| Compound | Space group | System | Functional | Energy relative to the unstrained cell [meV/atom] | Mean in-plane stress, positive in tension [GPa] |
|---|---|---|---|---|---|
| In6AlAs6P | R3m | -1% biaxial strain in the (0001) plane | PET-MAD-S 1.6 (machine-learned potential) | 2.096 | -1.248 |
| silicon(IV) selenide | P-3m1 | under biaxial strain of +2.25% in the (0001) plane, other dimensions fixed | MACE-MPA-0+D3(BJ) (machine-learned potential) | 12.45 | 4.053 |
| AlGaTe2 | P4/nmm | -1.5% biaxial strain in the (001) plane, other dimensions held | PET-OMat-S (machine-learned potential) | 3.559 | -1.448 |
| A15 PtNb3 | - | -3% biaxial strain parallel to (110) | PET-OMat-S (machine-learned potential) | 34.51 | -11.12 |